With MACE-MPA-0 (machine-learned potential), we obtain for the Zn_Cd[0] defect (next to 4 S) in triclinic Cd3Zn3S5Se (P1) (24-atom supercell, referenced to the pure elements) a ΔE_f of -0.34 eV.
With PBEsol, we obtain for the V_Al[0] defect in orthorhombic ordered CaGa0.5Al0.5 (Cmcm) (32-atom supercell, referenced to the pure elements) a ΔE_f of 1.33 eV.
Calculations on the Pt_Ti[0] defect (site 1 of 4) in rhombohedral ordered TiPtGe0.25Si0.75 (R3m) (36-atom supercell, referenced to the pure elements) with MACE-MPA-0 (machine-learned potential) yield a ΔE_f of 2.67 eV.
With r2SCAN, we obtain for the V_W[0] defect (site 2 of 3) in monoclinic W3Si5C8 (Cm) (32-atom supercell, referenced to the pure elements) a ΔE_f of 1.97 eV.
Calculations on the V_In[0] defect in tetragonal Ti9ZnIn2 (P4/mmm) (24-atom supercell, referenced to the pure elements) with r²SCAN+D3(BJ)-ATM yield a ΔE_f of 3.92 eV.
Calculations on the Mo_I[0] defect (site 2 of 4) in orthorhombic molybdenum triiodide (Pmmn) (32-site supercell, μ_Mo at the Mo-rich limit) with MACE-MPA-0 (machine-learned potential) (remark: doubtful: it includes the strain energy of another functional's geometry) yield a ΔE_f of 2.42 eV.
With AM05, we obtain for the V_Pd[0] defect in rhombohedral Pd2AuSi4 (R-3m) (28-atom supercell, referenced to the pure elements) (remark: doubtful: it includes the strain energy of another functional's geometry) a ΔE_f of 2.06 eV.
Calculations on the V_Sc[0] defect in tetragonal Sc2AgGa2 (P4/mbm) (30-atom supercell, referenced to the pure elements) with HSE06 (remark: doubtful: it includes the strain energy of another functional's geometry) yield a ΔE_f of 3.19 eV.
With PBEsol, we obtain for the O_i[0] defect in monoclinic HfTa5W6 (C2/m) (24-atom supercell, referenced to the pure elements) a ΔE_f of -3.10 eV.
Calculations on a neutral I vacancy (6-fold site) in Cs2CuAuI6 (I4/mmm) (30-atom cell, from the pure elements) with HSE06 (remark: doubtful: it includes the strain energy of another functional's geometry) yield a ΔE_f of 0.61 eV.
Calculations on the H_i[0] defect in tetragonal ordered Sn0.5Ge0.5O (P4/nmm) (32-atom supercell, referenced to the pure elements) with HSE06 (remark: doubtful: it includes the strain energy of another functional's geometry) yield a ΔE_f of 1.24 eV.
Calculations on the V_Li[0] defect (6-fold site) in monoclinic Li2CuRhO4 (P2/m) (32-atom supercell, referenced to the pure elements) with SevenNet-0 (machine-learned potential) yield a ΔE_f of 3.17 eV.